Simulation summary

Formula & Symmetry & System & Method & Remark & Result \\
\hline
Sc₂Ag₂SeSTe₂ & P1 & in the Ag₂In₂SeSTe₂ lattice & DFT-PBEsol & - & lowest optical phonon at the zone centre (negative if imaginary) 25.81 cm⁻¹ \\
YSc2InN4 & I-4m2 & - & EV93 & - & hole mass (harmonic mean over directions) 0.430 m_e \\
MoCs₂F₅ & P4/mmm & - & r2SCAN+SOC & not the ground state & net magnetic moment 0.37 μB per atom \\
In₂Cu₂Co & P3m1 & at 16 GPa & PET-OMat-S (machine-learned potential) & - & volume 14.7 Å³ per atom \\